Calculated properties

DFT-r2SCAN gives ScZr2Zn in Cm a 3d-projected local density of states at the Fermi level per eV per scandium atom of 0.69, a 4d-projected local density of states at the Fermi level per eV per zirconium atom of 0.94 and a 3d-projected local density of states at the Fermi level per eV per zinc atom of 0.012. DFT-r2SCAN gives Ba2 Mo1 O5 in Pna21 a mean Ba Bader volume of 22.9 Å3, a mean Mo Bader volume of 8.7 Å3 and a mean O Bader volume of 13.8 Å3. r²SCAN+U predicts that Bi2 F8 Mn1 in C2/m has a Neel temperature of 1.6 K, a T_ord (mean field) of 7.3 K, a Weiss temperature of -8.2 K, a magnon bandwidth W of 0.77 meV and a maximum spin-wave velocity of 0.44 km/s. DFT-r2SCAN predicts that Au2 Ga1 In1 in P21/m has an abs(CQ) for Ga of 12.8 MHz and a highest Ga NQR frequency of 7.16 MHz.